* CoBr2·2H2O (space group C2/m): r²SCAN+rVV10 volume 13.3 Å³ per atom